DFT results

At the ωB97M-V without VV10//ωB97X-D3(BJ) level, gaseous Sb(iPr)Cl2 (name: dichloro(isopropyl)antimony) shows an electric dipole moment of 3.21 D.
According to rev-vdW-DF2, vanadium on Mo's site beside O on S's site in free-standing monolayer 2H-MoS2 (remark: not checked against measurements) has a binding energy Eb (positive if bound) for neutral pair from neutral constituents of 0.20 eV.